Simulation summary

[HSE06] N vacancy with added 2 H near the interface of pseudomorphic Al0.25Ga0.75N on GaN(0001), 1.0 Å into the Al0.25Ga0.75N from interface 1, the Ga face, (0001), of GaN against Al0.25Ga0.75N (remark: one site in one model; not checked against measurements): binding energy (positive if bound) relative to 2 separate atoms of interstitial H 5.0 Å into the Al0.25Ga0.75N (Fermi level at the VBM of GaN) = -0.76 eV, binding energy (positive if bound) relative to 2 separate atoms of interstitial H 5.0 Å into the Al0.25Ga0.75N (Fermi level at mid-gap of GaN) = 1.37 eV, binding energy (positive if bound) relative to 2 separate atoms of interstitial H 5.0 Å into the Al0.25Ga0.75N (Fermi level at the CBM of GaN) = 2.96 eV